When the gas-phase dissociative electron attachment e⁻ + GeMe3(NSi2H6) → GeMe3 + NSi2H6⁻ is calculated with ωB97M-V//ωB97X-D3(BJ) (remark: not checked against measurements), the thermodynamic energy threshold E_thr at 0 K is 1.20 eV.
When the gas-phase dissociative electron attachment e⁻ + Al(MeCp) → Al + MeCp⁻ is calculated with CCSD(T)//ωB97X-D3(BJ) (remark: not checked against measurements), the thermodynamic energy threshold E_thr at 0 K is 2.28 eV.
We ran B2GP-PLYP-D3(BJ)//ωB97X-D3(BJ) on dissociative electron capture by gaseous GeF(NH2)3 to give Ge(NH2)3⁻ and atomic fluorine (remark: not checked against measurements) and found that its thermodynamic energy threshold E_thr at 0 K is 4.14 eV.
When the gas-phase dissociative electron attachment e⁻ + i-C3F7I → CF3CICF3⁻ + F (parent molecule: heptafluoro-2-iodopropane) is calculated with r2SCAN-D4//ωB97X-D3(BJ) (remark: not checked against measurements), the thermodynamic energy threshold E_thr at 0 K is 1.61 eV.
When the gas-phase dissociative ionization e⁻ + Si(OMe)3(StBu) → Si(OMe)3 + StBu⁺ (rearranged) + 2 e⁻ is calculated with r2SCAN-D4//ωB97X-D3(BJ) (remark: not checked against measurements), the thermodynamic energy threshold E_thr at 0 K is 10.09 eV.
When the gas-phase dissociative ionization e⁻ + SiPh(OMe)2 → SiPh(OMe) + OCH3⁺ (rearranged) + 2 e⁻ is calculated with B2GP-PLYP-D3(BJ)//ωB97X-D3(BJ) (remark: not checked against measurements), the thermodynamic energy threshold E_thr at 0 K is 10.43 eV.
We ran PBE0-D3(BJ)//ωB97X-D3(BJ) on the gas-phase electron-impact dissociative ionization PtF + e⁻ → F⁺ + Pt + 2e⁻ (remark: not checked against measurements; a ground state's spin is unsure) and found that its thermodynamic energy threshold E_thr at 0 K is 20.86 eV.
When the gas-phase dissociative ionization e⁻ + ZnMe(OEt) → ZnMe + OEt⁺ (rearranged) + 2 e⁻ is calculated with r2SCAN-D4//ωB97X-D3(BJ) (remark: not checked against measurements), the thermodynamic energy threshold E_thr at 0 K is 9.97 eV.